Computed values

Task: estimate the AM05 result for KSrSb [P4/nmm, #129] (keeping the KCaSb lattice).
Answer: computed min. direct gap 1.475 eV

Task: estimate the r²SCAN+rVV10 result for Ba4SiGeO4Se4 [Pm, #6].
Answer: computed min. direct gap 2.416 eV

Q: What does DFT-HSE06 give for Li2AlGaI8 [C2, #5] (+1.5% strain along [001], no Poisson relaxation)?
A: The computed min. direct gap is 3.826 eV.

Q: What does HISS give for Ba2ZnF6 [P-3m1, #164] (uniaxially strained by +1.5% along [0001])?
A: The computed min. direct gap is 9.430 eV.

Q: What does GW (G₀W₀@r²SCAN) give for TlInSeCl6 [I-4, #82] (-2.4% strain along [001], no Poisson relaxation)?
A: The computed min. direct gap is 4.027 eV.

Q: What does LDA (VWN) give for SrSn4Se5 [Immm] (-3% uniaxial strain along [010]) (remark: doubtful: the gap is so narrow that the bands may be crossed or inverted)?
A: The computed min. direct gap is 0.123 eV.

Task: estimate the DFT-HSE06 result for MgCu2Se2 [P-3m1, #164].
Answer: computed min. direct gap 1.602 eV

Q: What does MGGAC give for CdGePAs [I2_12_12_1, #24]?
A: The computed min. direct gap is 1.539 eV.

Task: estimate the HISS+SOC result for Hg3In3As2PSe3 [Cm, #8].
Answer: computed min. direct gap 0.601 eV

Q: What does HSEsol give for SnGe [C2/m] (at 8 GPa)?
A: The computed min. direct gap is 0.695 eV.

Q: What does DFT-HSE06 give for CdPb2I6 [C2/m, #12] (keeping the MgPb2I6 lattice)?
A: The computed min. direct gap is 3.190 eV.

Q: What does DFT-HSE06 give for BaBi2S4 [R-3m, #166]?
A: The computed min. direct gap is 1.670 eV.

Task: estimate the DFT-HSE06 result for ordered Si0.5Sn0.5 [P6_3mc, #186].
Answer: computed min. direct gap 0.950 eV

Task: estimate the DFT-HSE06 result for CaAl2O4 [P2_1/m, #11].
Answer: computed min. direct gap 6.892 eV

Task: estimate the evGW@r²SCAN result for ordered AlAs0.4Sb0.6 [R3m, #160].
Answer: computed min. direct gap 1.741 eV

Q: What does DFT-PBEsol give for In2Al3PAs4 [I-4m2, #119] (at 6 GPa)?
A: The computed min. direct gap is 1.091 eV.